DFT results

Compound; Case; Method; Remark; Result
adsorbate-free RuAl(110); ordered monolayer of the phosphonic acid C12H11O3P (R-PO(OH)2 → RPO3H* + ½ H2, R = biphenyl-4-yl); rev-vdW-DF2; "this kind of calculation missed its lab check; r2SCAN+rVV10's magnetism here may be an artefact"; coverage Γ with the lowest energy per adsorbed molecule (3.19 or 3.99) 3.19 molecules/nm²
bare TiO2(110) in the rutile structure; ordered monolayer of the carboxylic acid C5H10O2 (R-COOH → RCOO* + H*, R = butyl, H* on a surface anion); r2SCAN+rVV10 on rev-vdW-DF2 geometries; "this kind of calculation missed its lab check; sensitive to the slab's thickness; at one density or more, not every molecule is bonded to the surface; at one density or more, protons moved, so the layer isn't quite the equation's product"; packing density with the lowest energy per molecule among 2.61, 3.49 and 5.23 2.61 molecules/nm²
bare Ni(111); ordered monolayer of the thiol C12H26S (R-SH → RS* + ½ H2, R = dodecyl); BEEF-vdW on rev-vdW-DF2 geometries; "this kind of calculation missed its lab check; at one density or more, not fully relaxed"; packing density with the lowest energy per molecule among 3.85, 4.81 and 5.5 4.81 molecules/nm²
bare Au(111) surface; ordered monolayer of the sulfonic acid C18H38O3S (R-SO3H → RSO3* + ½ H2, R = octadecyl); BEEF-vdW on rev-vdW-DF2 geometries; "this kind of calculation missed its lab check; without the herringbone reconstruction"; packing density with the lowest energy per molecule among 3.43, 3.92 and 4.58 3.43 molecules/nm²
adsorbate-free MgO(100); ordered monolayer of the sulfonic acid C12H26O3S (R-SO3H → RSO3* + H*, R = dodecyl, H* on a surface anion); r2SCAN+rVV10 on rev-vdW-DF2 geometries; this kind of calculation missed its lab check; packing density with the lowest energy per molecule among 3.25, 3.79 and 4.55 4.55 molecules/nm²
(001) face of bare monoclinic ZrO2; ordered monolayer of the phosphonic acid C10H6F17O3P (R-PO(OH)2 → RPO3H* + H*, R = 1H,1H,2H,2H-perfluorodecyl, H* on a surface anion); optB88-vdW on rev-vdW-DF2 geometries; "this kind of calculation missed its lab check; at one density or more, protons moved, so the layer isn't quite the equation's product; at one density or more, includes a rearrangement of the surface; at one density or more, the reference surface relaxed to a lower form"; packing density with the lowest energy per molecule among 1.86, 2.48 and 3.73 1.86 molecules/nm²
bare θ-TaN(0001), Ta termination; ordered monolayer of the phosphonic acid C6H7O3P (R-PO(OH)2 → RPO3H* + ½ H2, R = phenyl); r2SCAN+rVV10 on rev-vdW-DF2 geometries; "this kind of calculation missed its lab check; at one density or more, a packing with broken molecules is lower, so the layer may not last; at one density or more, not every molecule is bonded to the surface; at one density or more, a ring has leant over, and binds through its carbons; at one density or more, a proton has passed between the heads, so the equation gives their average form; at one density or more, a packing that reacted further is lower, so the layer may not last"; packing density with the lowest energy per molecule among 3.36, 3.84 and 4.48 3.84 molecules/nm²
bare Ti(0001); ordered monolayer of the carboxylic acid C13H26O2 (R-COOH → RCOO* + ½ H2, R = dodecyl); BEEF-vdW on rev-vdW-DF2 geometries; "this kind of calculation missed its lab check; r2SCAN+rVV10's magnetism here may be an artefact; at one density or more, a carboxylate has bent over, and binds through its carbon too; at one density or more, without spin, though the layer may be magnetic"; packing density with the lowest energy per molecule among 3.85, 4.49 and 5.39 3.85 molecules/nm²
bare wurtzite ZnO(10-10); ordered monolayer of the amine C12H27N (R-NH2 → RNH2*, R = dodecyl); BEEF-vdW on rev-vdW-DF2 geometries; this kind of calculation missed its lab check; packing density with the lowest energy per molecule among 2.98, 3.98 and 4.47 2.98 molecules/nm²
α-Al2O3 (surface orientation (1-102), no adsorbates); ordered monolayer of the carboxylic acid C9H18O2 (R-COOH → RCOO* + H*, R = octyl, H* on a surface anion); r2SCAN+rVV10 on rev-vdW-DF2 geometries; this kind of calculation missed its lab check; coverage Γ with the lowest energy per adsorbed molecule (2.74 or 4.11) 4.11 molecules/nm²
bare Ir(111) surface; ordered monolayer of the phosphonic acid C12H11O3P (R-PO(OH)2 → RPO3H* + ½ H2, R = biphenyl-4-yl); r2SCAN+rVV10 on rev-vdW-DF2 geometries; this kind of calculation missed its lab check; packing density with the lowest energy per molecule among 3.93, 4.49 and 5.24 3.93 molecules/nm²
bare Pt(111); ordered monolayer of the carboxylic acid C7H6O2 (R-COOH → RCOO* + ½ H2, R = phenyl); rev-vdW-DF2; this kind of calculation missed its lab check; packing density with the lowest energy per molecule among 3.75, 4.28 and 5 5.00 molecules/nm²
bare (001) facet of the β polymorph of Mo2N; ordered monolayer of the thiol C18H38S (R-SH → RS* + ½ H2, R = octadecyl); r2SCAN+rVV10 on rev-vdW-DF2 geometries; "this kind of calculation missed its lab check; r2SCAN+rVV10's magnetism here may be an artefact"; coverage Γ with the lowest energy per adsorbed molecule (3.69 or 5.54) 3.69 molecules/nm²
bare Ru(0001) surface; ordered monolayer of the carboxylic acid C7H5F9O2 (R-COOH → RCOO* + ½ H2, R = 1H,1H,2H,2H-perfluorohexyl); BEEF-vdW on rev-vdW-DF2 geometries; this kind of calculation missed its lab check; packing density with the lowest energy per molecule among 2.27, 2.65 and 3.17 3.17 molecules/nm²
adsorbate-free AlN(10-10); ordered monolayer of the phosphonic acid C6H7O3P (R-PO(OH)2 → RPO3H* + H*, R = phenyl, H* on a surface anion); optB88-vdW on rev-vdW-DF2 geometries; "this kind of calculation missed its lab check; at one density or more, protons moved, so the layer isn't quite the equation's product; at one density or more, the molecules pull a cation off the surface, and may etch it"; packing density with the lowest energy per molecule among 2.59, 3.24 and 4.32 3.24 molecules/nm²
uncoated hexagonal La2O3 (0001); ordered monolayer of the thiol C8H18S (R-SH → RS* + H*, R = octyl, H* on a surface anion); BEEF-vdW on rev-vdW-DF2 geometries; "this kind of calculation missed its lab check; at one density or more, includes a rearrangement of the surface"; packing density with the lowest energy per molecule among 2.99, 3.74 and 4.99 3.74 molecules/nm²
adsorbate-free RuO2(110); ordered monolayer of the carboxylic acid C19H38O2 (R-COOH → RCOO* + H*, R = octadecyl, H* on a surface anion); r2SCAN+rVV10 on rev-vdW-DF2 geometries; "this kind of calculation missed its lab check; r2SCAN+rVV10's magnetism here may be an artefact; at one density or more, not every molecule is bonded to the surface; at one density or more, protons moved, so the layer isn't quite the equation's product; at one density or more, without spin, though the layer may be magnetic"; packing density with the lowest energy per molecule among 2.55, 3.4 and 5.1 2.55 molecules/nm²
adsorbate-free NiAl(110); ordered monolayer of the amine C4H11N (R-NH2 → RNH2*, R = butyl); optB88-vdW on rev-vdW-DF2 geometries; this kind of calculation missed its lab check; coverage Γ with the lowest energy per adsorbed molecule (3.46 or 4.33) 3.46 molecules/nm²